Q: What does DFT (r2SCAN) give for HfLaO₆Sb (space group P6₃22)?
A: The theoretical density is 6.81 g/cc, the decomposition energy ΔE_d (compound minus competing phases) is 43 meV/atom and the cohesive energy (E_coh) is 6.27 eV atom⁻¹.

Q: What does DFT (r2SCAN) give for Ba₂LaNbO₆ (space group R3̄)?
A: The ΔH_f is -3.3 eV atom⁻¹.

Task: estimate the hybrid DFT (HSE06) result for KO₃SeTl (space group P3̄).
Answer: calculated minimum direct energy gap 3.48 eV

Task: estimate the hybrid DFT (HSE06) result for CuF₆In (space group P4₂nm).
Answer: mean atomic volume 13 Å³ per atom

Q: What does DFT (r2SCAN) give for AgNbO₃ (space group I4cm)?
A: The theoretical density is 6.74 g/cc, the decomposition energy ΔE_d (compound minus competing phases) is 23 meV/atom and the cohesive energy (E_coh) is 5.64 eV atom⁻¹.
Measurements on AgNbO3 (perovskite type) find a density of 6.782 g/cm³ (X-ray cell volume).

Q: What does DFT (PBE) give for BaInNaP₂ (space group Cmc2₁)?
A: The mean atomic volume is 26 Å³ per atom.

Q: What does hybrid DFT (HSE06) give for zircon-type GeO₄Th?
A: The calculated bandgap is 5.8 eV.

Q: What does r2SCAN+rVV10 give for MnBr2 (space group P-1)?
A: The ΔH_f is -1.2 eV atom⁻¹.
Experimentally, MnBr2 (hexagonal, P-3m1) has a formation enthalpy of -384.9 kJ/mol (298 K).